First-principles data

We ran DFT (r2SCAN) on AuPO4 (gold(III) phosphate) [No. 15] and found that its 44 component of the elastic stiffness tensor in Voigt notation is 18.1 GPa, its 55 component of the elastic stiffness tensor in Voigt notation is 55.9 GPa, its 66 component of the elastic stiffness tensor in Voigt notation is 28.2 GPa, its 15 component of the elastic stiffness tensor in Voigt notation is -29.4 GPa, its 25 component of the elastic stiffness tensor in Voigt notation is 10.8 GPa and its 35 component of the elastic stiffness tensor in Voigt notation is -28.4 GPa.

We ran DFT (r2SCAN) on MgSe2 [No. 58] and found that its 11 component of the elastic stiffness tensor in Voigt notation is 120 GPa, its 12 component of the elastic stiffness tensor in Voigt notation is 33.7 GPa, its 13 component of the elastic stiffness tensor in Voigt notation is 27.1 GPa, its 22 component of the elastic stiffness tensor in Voigt notation is 101 GPa, its 23 component of the elastic stiffness tensor in Voigt notation is 33.7 GPa and its 33 component of the elastic stiffness tensor in Voigt notation is 78.6 GPa.

We ran DFT (r2SCAN) on KO2 (potassium superoxide) [No. 14] and found that its 46 component of the elastic stiffness tensor in Voigt notation is -0.4 GPa.

When Ni4InSb [No. 63] is calculated with DFT (r2SCAN), the 11 component of the elastic stiffness tensor in Voigt notation is 222 GPa, the 12 component of the elastic stiffness tensor in Voigt notation is 118 GPa, the 13 component of the elastic stiffness tensor in Voigt notation is 117 GPa, the 22 component of the elastic stiffness tensor in Voigt notation is 247 GPa, the 23 component of the elastic stiffness tensor in Voigt notation is 85.5 GPa and the 33 component of the elastic stiffness tensor in Voigt notation is 281 GPa.